crystal, symmetry, case, method, remark, result
Ti2Rh3, I4/mmm, -, PBEsol, -, cell volume per atom 14.4 Å³ per atom
Fe2HfSi2, Pbcm, "(010) facet, 10.4 Å film", PBEsol, doubtful, workfunction 4.22 eV
CuBiHfS4, Imma, "neutral Hf-on-Bi antisite, 28-atom cell", HSE06, -, calculated largest spacing between adjacent energy levels near the Fermi level 1.198 eV; calculated energy gap between occupied and unoccupied states 0.000 eV
ordered Mg0.25Hg0.125Zn0.625S, P3m1, "neutral point defect Va(S) (site 8 of 8), 64-atom cell", HSE06, -, calculated largest spacing between adjacent energy levels near the Fermi level 2.103 eV; calculated energy gap between occupied and unoccupied states 2.103 eV
Fr3IrF6, Fm-3m, "neutral point defect Va(F), 30-atom cell", r²SCAN+D3(BJ), -, net spin magnetization integrated over the cell 1 μB
ordered Cd0.25Zn0.75S0.5Te0.5, P3m1, "(11-20) facet, 4.1 Å film", r2SCAN, -, calculated lowest direct band-gap energy E_dir 2.895 eV
Sc2Rh6B, Fm-3m, -, PBEsol, -, electronic density of states near the Fermi level (within about 0.4 eV) 0.715 states/eV per atom
HfNi6Ge6, P6/mmm, "(10-11) surface, 7.6 Å film", PBEsol, -, surface energy 1.46 J/m^2